Calculated properties

gas-phase reaction [CaH2]2 → 2 CaH2
functional: ωB97M(2)//PBE0-D3(BJ)
remark: not checked against measurements
dissociation enthalpy at 298 K: 218.2 kJ/mol

(Y,Gd):HfO2, tetragonal P42/nmc, 6.25% Y plus 6.25% Gd cation-site substitution with compensating vacancies on 3.12% of O sites, relaxed lattice parameters and positions (zero stress), one Hf28Y2Gd2O62 SQS, no configurational averaging
functional: HSE
remark: the same calculation in r2SCAN+rVV10 missed its lab check; the tetragonal cell is distorted, and is tetragonal only on average
mean static permittivity (at fixed strain): 33.3
lowest principal static permittivity (at fixed strain): 28.3
middle principal static permittivity (at fixed strain): 30.9
highest principal static permittivity (at fixed strain): 40.8

theta-phase CuAl2, (101)[010] symmetric tilt GB, Mo on Al site, 1 solute atom per 0.92 nm²
functional: r²SCAN
remark: not checked against measurements; a lower structure of the clean boundary exists
segregation energy from a substitutional site in bulk CuAl2 (negative if bound) (most stable site): -0.28 eV

low-density amorphous InGaZnO4 (5.53 g/cm³), O atom (neighbours Zn at 1.87 Å (which has 4 O), Zn at 1.99 Å (5 O), In at 2.02 Å (5 O); 3.66 Å from the defect) at an O vacancy holding one H (charge -1; as H on metal; the missing O was bonded to 1 Ga and 2 Zn; nearest metals Zn at 1.8 Å, Zn at 2.5 Å, Ga at 2.7 Å, Zn at 3.4 Å and Ga at 3.8 Å)
functional: HSE06 ΔSCF on r2SCAN geometries
remark: not checked against measurements; a learned potential made the glass; metals trap two of the electrons, and in HSE06 such forms are almost never as stable as charge +1; without the cell's charged background, about 0.2 eV higher per unit of positive charge
core-level O 1s binding-energy shift (relative to its element's mean in the defect-free film): -1.07 eV

the reaction OOH* → OH* + O* on Ir(111)
functional: harmonic transition-state theory on optB88-vdW//rev-vdW-DF2
remark: the same calculation in rev-vdW-DF2 missed its lab check on barriers; no saddle was found on the path
log10 of the backward rate constant in s⁻¹ (300 °C, per site at unit coverages): -7.8

O_i in a-In-Ga-Zn-O (In:Ga:Zn = 3:2:1), at a site where it rests at charge 0 as a peroxide ion, with O bonded to Ga at 1.93 Å, In at 2.28 Å, and O bonded to In at 2.25 Å, Fermi level at the conduction band minimum, against ½O2
functional: HISS
remark: a learned potential made the glass; not checked against measurements, and a related check on crystals missed; a single hole may be bound too weakly; one site in one model; a lower form of another sort isn't counted
formation energy (charge -1): 0.38 eV

amorphous Ga-Zn oxide (Ga:Zn = 1:1), O atom (bonded to 2 Ga and 1 Zn; 3.60 Å from the defect) at interstitial H (charge +1; as a hydroxyl; nearest metals Ga at 2.4 Å, Ga at 2.4 Å, Ga at 2.9 Å, Ga at 3.1 Å and Ga at 3.7 Å)
functional: r²SCAN
remark: not checked against measurements; a learned potential made the glass; without the cell's charged background, about 0.2 eV higher per unit of positive charge; with the core hole its sign may differ
initial-state O 1s binding-energy shift (relative to its element's mean in the defect-free film): 0.32 eV
initial-state O 1s binding-energy shift (relative to the same atom without the defect): 0.10 eV

amorphous InGaZnO_x (In/Ga/Zn molar ratio 4/2/3), Zn atom (bonded to 5 O; 2.81 Å from the defect) at interstitial H (charge +1; as a hydroxyl; nearest metals Zn at 2.5 Å, Zn at 2.7 Å, Zn at 2.8 Å, In at 2.9 Å and Ga at 3.6 Å)
functional: LAK on r2SCAN geometries
remark: such values missed their lab check; a learned potential made the glass
quadrupole coupling C_Q of ⁶⁷Zn: -23.1 MHz

electron-induced cleavage of a free MoBr2(CO) molecule into neutral MoBr2, the CO⁺ fragment ion and 2 outgoing electrons
functional: CCSD(T)//ωB97X-D3(BJ)
remark: not checked against measurements
thermochemical threshold energy at 0 K: 15.03 eV

single Ag_Si defect in the first atomic layer of Co/Si-terminated CoSi(100)
functional: rev-vdW-DF2
remark: this method missed its lab check on pure metals
segregation energy (from the like site 4.4 Å deep, negative if this site is favored): -1.19 eV

SiHOC(CH3)(CHC(CH3)(O))_ad → acac_ad + SiH_ad on NiSi2(111) (Si termination), acac: acetylacetonate
functional: optB88-vdW//rev-vdW-DF2
remark: not checked against measurements
reaction energy (each species adsorbed separately): 0.68 eV

Si3N4 in the amorphous state, reaction Si-N + HCl → Si-Cl + H-N of one molecule with one Si-N bond, one bond chosen for a low-lying TS, d(Si–N) = 1.77 Å, ∠Si–N–Si = 108° and 123° from this bond, 4 N on the attacked Si, 3 Si on the leaving N
functional: PBE0-D3(BJ) on r2SCAN+rVV10 geometries
remark: a learned potential made the glass
calculated gap of the cell at Γ (before the molecule comes): 4.89 eV

(2×1)-reconstructed Ge(100) surface with each dimer capped by one OH and one H and all OH on the same side of the row, band of the Ge-O stretch of O bonded to Ge and Mo (mixed with the skeletal bend at Mo bonded to Cl and three O; one mode per cell) at the reacting site after the step O-H* + MoO2Cl2 → O-MoO2Cl* + HCl, A_cell = 1.3 nm²
functional: GGA-PBEsol
remark: not checked against measurements; the product may have lower forms; rough, from few k-points
infrared intensity (per cell, summed over both in-plane directions): 6.2 km/mol

hydroxylated α-Al2O3(0001) surface with 15.3 bridging OH groups per nm², surface Al atom (bonded to 5 O; 1.3 Å below the adsorbate-free surface's top heavy atom) beside intact adsorbed SnBr4, surface coverage 0.73 nm⁻²
functional: r2SCAN+rVV10
remark: a bond of the surface opens
shortest bond length Al-O: 1.81 Å
longest bond length Al-O: 1.90 Å

amorphous InGaZnO_x (In/Ga/Zn molar ratio 5/1/3), O atom (bonded to 3 In and 1 Zn; 3.20 Å from the defect) at an O vacancy holding two H (charge +2; as one H on metal and a hydroxyl; the missing O was bonded to 2 In and 1 Zn; nearest metals In at 2.0 Å, In at 2.1 Å, Zn at 2.3 Å, In at 3.2 Å and Zn at 3.3 Å)
functional: HSE06 on r2SCAN geometries
remark: such values missed their lab check; a learned potential made the glass
quadrupole coupling C_Q of ¹⁷O: 3.40 MHz

Ta(CH3O)3(NH2) adsorbed on N-terminated ε-TaN(10-11)
functional: rev-vdW-DF2
net Bader charge on the adsorbate: -0.49 e
work function change on adsorption (one adsorbate per 1.12 nm²): -1.18 eV
highest harmonic wavenumber of the adsorbate: 3455 cm-1

the reaction HCl* → Cl* + H* on Rh(111) precovered with 6.0 I per nm², 1.01 nm² cell
functional: RPBE//rev-vdW-DF2
remark: any barrier to entering the layer is left out
energy of the transition state relative to the gas-phase reactant: 0.45 eV

reaction chain-C6* → CCCC* + C2* on Si-terminated IrSi(011) (axes b < a < c), chain-C6: a chain of bare carbon atoms
functional: rev-vdW-DF2
remark: not checked against measurements
reaction energy (each species adsorbed separately): 0.62 eV

a-SiO2 with an OH site density of 4.1 sites/nm², reaction PhPO3H2 → C6H6O3P* + H* (by O-H scission, opening one of the surface's Si-O bonds; PhPO3H2 = phenylphosphonic acid), slab cell with a surface area of 1.45 nm²
functional: ωB97M-V//r2SCAN+rVV10
remark: r2SCAN+rVV10 missed its lab check on barriers; one patch of a glass that a learned potential made; the slab has a lower form
activation barrier (from the adsorbed state): 1.36 eV
transition-state energy (relative to the separated reactants): -0.34 eV

gas-phase dissociative ionization e⁻ + Ru(EtCp)(dmpd) → Ru(EtCp)⁺ + dmpd + 2 e⁻, dmpd: 2,4-dimethylpentadienyl
functional: B2GP-PLYP-D3(BJ)//ωB97X-D3(BJ)
remark: not checked against measurements; spin-contaminated
thermochemical threshold energy at 0 K: 11.11 eV

wurtzite-type GaN with zinc substituted on 16.7% and germanium on 16.7% of the cation sites, relaxed lattice parameters and positions (zero stress), one Ga32Zn8Ge8N48 SQS, no configurational averaging
functional: r2SCAN+rVV10
density: 6.106 g/cm³
effective polar phonon frequency (perpendicular to c): 533 cm-1
effective polar phonon frequency (along c): 517 cm-1

defective α-AlF3(01-12) surface with one AlF3 added as an ad-unit, ligand transfer F* + AlCl(CH3)2 → CH3* + AlFCl(CH3), which hands CH3 to the added Al atom (originally bonded to 5 F; already with 2 CH3 in place of as many F), A = 1.92 nm² per surface cell
functional: HSE06-D3(BJ)//r2SCAN+rVV10
remark: not checked against measurements; other bonds change too
reaction energy (from the separated reactants to the separated products): 0.15 eV
reaction energy (from the separated reactants to the adsorbed products, before desorption): -1.69 eV
desorption energy of the gaseous product: 1.84 eV

NH2 adsorption complex on clean Cu(111), intact molecule, surface coverage 1.14 nm^-2
functional: rev-vdW-DF2
shortest bond from adsorbate N to surface Cu: 1.98 Å

decomposition of surface-bound SiH4 to surface-bound SiH3 and H on Mo(110) with 2.9 coadsorbed (CH3)3CN per nm², lateral cell area: 1.75 nm²
functional: harmonic transition-state theory on RPBE//rev-vdW-DF2
log10 of the reaction probability per collision from the gas (300 °C, if the layer doesn't block it): 0.0